When As on O's site in monoclinic HfO2 (P21/c) (on the O site with 3 Hf neighbours at a mean 2.08 Å, net spin 0 μB at charge +5 and 1 μB at charge +4, in a metastable form at charge +4) is calculated with HISS (remark: it has rearranged away from the named sites; one charge is never the lowest (negative U); the host also self-traps holes; such values missed their lab check), the Eem for hole capture at q = +4 (vertical, if radiative) is 0.86 eV and the vertical valence-band-to-defect transition energy, initial charge +5 is 4.59 eV.
We ran HSE06 on r²SCAN geometries on slip by 1/2[110] on (001) in beryllium selenide (BeSe) (F4̄3m) (glide plane in the 1.29 Å interlayer gap) (remark: not checked against measurements) and found that its unstable stacking energy, atoms relaxed laterally as well as along the fault normal is 2760 mJ/m².
We ran B2GP-PLYP-D3(BJ)//ωB97X-D3(BJ) on the gas-phase ion-pair formation e⁻ + GeMeF → GeMe⁺ + F⁻ + e⁻ (remark: not checked against measurements) and found that its 0 K thermochemical limit for the reaction is 9.03 eV.
We ran LAK on r²SCAN geometries on an O atom (bonded to 2 Ga and 1 Zn; to 3 Ga and 1 Zn without the defect; 2.01 Å from the defect) at an O vacancy (charge +2; the missing O was bonded to 1 In, 1 Ga and 2 Zn; nearest metals Ga at 2.2 Å, In at 2.4 Å, Zn at 2.7 Å, Zn at 2.9 Å and Ga at 3.3 Å) in amorphous InGaZnO₄ generated with a cooling rate of 270 K/ps (remark: such values missed their lab check; a learned potential made the glass) and found that its ¹⁷O quadrupolar coupling constant C_Q is 4.42 MHz.
We ran ωB97M-V/C-PCM//B3LYP-D4 on Si–C bond cleavage in the SiC or SiCO cluster model Si(CH₂SiH₃)F₂-CH₂SiH₃ by HF in aqueous solution (3 additional explicit water molecules, 1 M etchant, associative mechanism) (remark: this method missed its lab check) and found that its ΔG(separated reactants → reactant complex) at 25 °C is 37.7 kJ/mol, its activation free energy ΔG‡ from the isolated reactants to TS1 at 25 °C (H transfer with formation of the Si-F bond) is 50.1 kJ/mol, its ΔG(INT) vs. separated reactants (adduct, 25 °C) is 52.7 kJ/mol, its Gibbs free energy of TS2 (Si–C bond cleavage with 2 H transfers) relative to the separated reactants at 25 °C is 163.8 kJ/mol and its product-complex free energy at 25 °C, referenced to the free reactants is -36.0 kJ/mol.
We ran r²SCAN+rVV10//rev-vdW-DF2 on the reaction Ru(CH2CHCHCH2)(PhEt)(g) + 11/3 O3(g) → Ru(s) + PhEt(g) + 4 CO2(g) + 3 H2O(g) (PhEt: ethylbenzene) (remark: this method missed its lab check, putting depositions too far uphill) and found that its reaction energy (electronic) is -30.68 eV, its ΔrG at 200 °C, pi = 1 bar for every gas is -32.83 eV, its ΔrG at 300 °C, pi = 1 bar for every gas is -33.31 eV and its ΔrG at 400 °C, pi = 1 bar for every gas is -33.79 eV.
When the (335) facet of cobalt silicide (CoSi₂) (fluorite structure, unreconstructed, vicinal to (111), terraces terminated by a complete Si-Co-Si trilayer, most stable edge termination in PBEsol at mid-range chemical potentials, lowest-coordinated atom 5-fold Si, Si excess of 1 per period relative to bulk plus terraces) is calculated with r²SCAN+rVV10 on rescaled PBEsol geometries (remark: not checked against measurements), the WF is 5.04 eV.
We ran HISS on F on O's site in amorphous In-Ga-Zn oxide (In:Ga:Zn = 1:4:1) (at an O site originally bonded to Ga at 1.80 Å, Ga at 1.81 Å, Ga at 2.03 Å, Fermi level at the conduction band minimum, against ½F2 and ½O2) (remark: a learned potential made the glass; not checked against measurements; one site in one model; the ion has left its site, so it's more like an interstitial near a neutral vacancy) and found that its formation energy in charge state -1 is 0.30 eV.